According to PBE, BaSr2Ru3O9 in P4/mmm (-1% uniaxial strain along [100]) has a net spin moment of 0.37 Bohr magnetons per atom.
According to PBEsol, Ta<sub>3</sub>Mo<sub>3</sub>Al<sub>2</sub>C<sub>4</sub> in P3m1, no. 156 has a mean atomic volume of 12.6 A^3/atom.